Q: What does r2SCAN+rVV10 give for monoclinic barium strontium telluride BaSr5Te6 in C2/m, No. 12?
A: The Ba root mean square displacement (1D RMSD) at 0 K is 0.040 Å, the Sr root mean square displacement (1D RMSD) at 0 K is 0.046 Å and the Te root mean square displacement (1D RMSD) at 0 K is 0.041 Å.

Task: estimate the r²SCAN result for α-cristobalite SiO2 in P4_12_12, No. 92.
Answer: constant-volume specific heat capacity at 298 K 0.733 J/(g K)

Task: estimate the r2SCAN and r2SCAN+rVV10 result for tetragonal magnesium indium gallium telluride MgInGaTe4 in I-4, No. 82.
Answer: highest polar LO phonon frequency 267 cm-1

Q: What does r2SCAN+SOC give for rhombohedral GeP2S6 in R3, No. 146 (remark: The undoped crystal's own electrons and holes change the coefficient by 10 μV/K or more up to 10¹⁸ per cm³ at 900 K, and the second set's often at heavier doping and lower temperature too. Those values hang on the gap, and on giving electrons and holes the same relaxation time. r2SCAN usually makes a gap too narrow. HSE06 gives these bands a gap of 1.79 eV)?
A: The S_undoped(600 K) is -347 μV/K and the S_undoped(900 K) is -148 μV/K.

Task: estimate the r2SCAN+rVV10 result for triclinic gallium chromium sulfide Ga2CrS4 in P-1, No. 2 (absolute temperature 600 K).
Answer: lattice thermal conductivity 4.2 W/(m·K), isotope-pure lattice thermal conductivity (LTC) 4.2 W/(m·K), lattice thermal conductivity at a crystallite size of 100 nm 3.1 W/(m·K), lattice thermal diffusivity 2.1 mm²/s, CV 2.00 MJ/(m³ K) and heat-capacity-weighted anharmonic linewidth (% of frequency) 3.1

Task: estimate the HSE06+SOC result for p-type carriers in hexagonal aluminum rhodium oxide AlRhO3 in P6_3/mmc, No. 194 (remark: The holes are so heavy that they may hop rather than move in bands, which the calculation assumes).
Answer: Seebeck coefficient at 900 K and a carrier concentration of 1e+18 cm⁻³ 922 μV/K, Seebeck coefficient at 900 K and a carrier concentration of 1e+19 cm⁻³ 724 μV/K, Seebeck coefficient at 900 K and a carrier concentration of 1e+20 cm⁻³ 526 μV/K and Seebeck coefficient at 900 K and a carrier concentration of 1e+21 cm⁻³ 327 μV/K

Task: estimate the r²SCAN result for LaMgCuP2 in P3m1 (remark: signs depend on the cell's orientation).
Answer: electronic contribution to the electro-optic coefficient r13 0.61 pm/V, electronic contribution to the electro-optic coefficient r51 0.60 pm/V, electronic contribution to the electro-optic coefficient r33 0.31 pm/V and electronic contribution to the electro-optic coefficient r22 0.08 pm/V

Task: estimate the r2SCAN+rVV10 result for orthorhombic potassium praseodymium bromide K2PrBr5 in Pnma, No. 62.
Answer: K root mean square displacement (1D RMSD) at 298 K 0.165 Å, Pr root mean square displacement (1D RMSD) at 298 K 0.118 Å and Br root mean square displacement (1D RMSD) at 298 K 0.144 Å

Task: estimate the r2SCAN+rVV10 result for hexagonal BN in P-6m2, No. 187 (absolute temperature 300 K).
Answer: cubic force at classical thermal amplitudes (% of harmonic) 9, Γ_4ph as a percentage of Γ_total for heat-carrying phonons 10 and percent of lattice heat conduction due to interband phonon tunneling 0.00

Task: estimate the r²SCAN result for tetragonal hafnium telluride HfTe4 in P4/mcc, No. 124.
Answer: resistivity ρ at 300 K 79.0 μΩ-cm

Q: What does r²SCAN give for gamma-P3N5?
A: The max. EO coefficient rij is 2.65 pm/V, the (n³r)_max is 26.1 pm/V and the maximum n³r/ε with ε along the applied field is 3.03 pm/V.

Task: estimate the r2SCAN and r2SCAN+rVV10 result for brushite CaHPO4·2H2O (remark: signs depend on the cell's orientation).
Answer: 23 component of the linear electro-optic tensor r -0.29 pm/V, 62 component of the linear electro-optic tensor r -0.29 pm/V, 21 component of the linear electro-optic tensor r -0.25 pm/V and 53 component of the linear electro-optic tensor r 0.16 pm/V

Task: estimate the r2SCAN+rVV10 and r2SCAN result for Ag2InAlSe4 in I-4.
Answer: stiffness coefficient c11 72.4 GPa, stiffness coefficient c12 52.0 GPa, stiffness coefficient c13 51.9 GPa, stiffness coefficient c33 65.3 GPa, stiffness coefficient c44 16.1 GPa and stiffness coefficient c66 21.8 GPa

Q: What does r²SCAN give for hexagonal DyPdIn intermetallic in P-62m, No. 189?
A: The ωp (E ∥ a) is 2.9 eV and the Drude plasma energy ħω_p in the c direction is 5.1 eV.

Q: What does r2SCAN+U give for aeschynite-type YCrWO6?
A: The energy above the convex hull is 0.0 meV/atom and the mass per unit volume is 6.78 g/cm³.

Task: estimate the r2SCAN+rVV10 result for Ba4Au2AsP in P2/m.
Answer: Ba root mean square displacement (1D RMSD) at 298 K 0.122 Å, Au root mean square displacement (1D RMSD) at 298 K 0.152 Å, As root mean square displacement (1D RMSD) at 298 K 0.127 Å and P root mean square displacement (1D RMSD) at 298 K 0.126 Å